Computed values

r²SCAN on r²SCAN+rVV10 geometries run on glassy LaAlO3, reaction La-O + CH3OH → La-OCH3 + H-O of one molecule with one La-O bond, for a single typical 2.33 Å bond, target La 7-fold coordinated by O, leaving O attached to 1 Al and 2 La at 98° and 131° to the bond (remark: the same calculation in r2SCAN+rVV10 missed its lab check on reaction energies; a learned potential made the glass; other bonds change too; the search is unsure in glasses with a metal; the attacked bond doesn't fully break; includes a lasting rearrangement of the glass) finished: product-state energy with the free molecule plus empty glass as the zero of energy (negative = more stable) = 1.62 eV